We ran PBEsol on hexagonal TaNiGa (P-62m) (at the lattice parameters of ZrNiGa) and found that its density of states within about 0.2 eV of the Fermi level is 0.931 states/eV per atom.

We ran WC on rhombohedral Mo2W5 (R-3m) (at the lattice parameters of Ta2W5) and found that its density of states within about 0.2 eV of the Fermi level is 0.522 states/eV per atom.